Crystal & Case & Theory & E$_{form}$ [eV per atom] \\
\hline
In$_{2}$Sb$_{2}$TeSe$_{5}$ & atomically thin sheet & PET-OMat-S+D3(BJ) (machine-learned potential) & -0.3 \\